At the PBEsol level, K2PtO2 (space group Cmc21) shows a Debye temperature from elastic wave velocities of 232.8 K.
At the PBEsol level, GeSiO4 (space group Cmmm) shows a Debye temperature from elastic wave velocities of 904.6 K.
According to PBEsol, MgWO4 (space group P21/c) has a Debye temperature from elastic wave velocities of 188.6 K.
According to PBEsol, B4PAsSb2 (space group Pmm2) has a Debye temperature from elastic wave velocities of 586.4 K.
According to PBEsol, Y2SSeH2 (space group P-3m1) has a Debye temperature from elastic wave velocities of 492.4 K.
According to PBEsol, BeCdGe2P4 (space group I-4) has a Debye temperature from elastic wave velocities of 418.1 K.
According to PBEsol, BeOsSi (space group I4mm) has a Debye temperature from elastic wave velocities of 622.9 K.
According to MACE-MPA-0 (machine-learned potential), Mg3BN3 (space group P4/mmm) has a Debye temperature from elastic wave velocities of 639.8 K.